* 2H-Se2V, 2D sheet, 1 monolayer: rVV10 EA 5.37 eV
* Ba2CeO6Pt (space group Fm-3m, #225), neutral Ce vacancy defect, supercell size: 40 atoms: r2SCAN meta-GGA (remark: doubtful) total spin moment per cell 4 μB
* Au2MoPd2 (space group P-3m1, #164), neutral interstitial O atom, supercell size: 35 atoms: r2SCAN meta-GGA density of states N(E) averaged over approximately E_F ± 0.4 eV 0.649 states/eV per atom
* HgSSe2Zn2 (space group Pm, #6), neutral Hg-on-S antisite (next to 3 Hg and 1 Zn), supercell size: 24 atoms: HSE06 hybrid DFT calculated max. energy gap near E_F 0.478 eV